First-principles data

HgZn2Te3 (P3m1), (11-20) surface, 4.4 Å film; HSE06@PBE; electron affinity 3.13 eV
Zn3SrSb3 (R-3, No. 148); HSE06 hybrid DFT (remark: doubtful); density of states within about 0.4 eV of the Fermi level 0.331 states/eV per atom
(010)-oriented InCuPd4 surface (C2/m, No. 12), 7.6 Å thick; HSE06 hybrid DFT (remark: doubtful); density of states within about 0.2 eV of the Fermi level 0.322 states/eV per atom
Zn6Cu5 (Immm, No. 71); SG4; density of states within about 0.4 eV of the Fermi level 0.288 states/eV per atom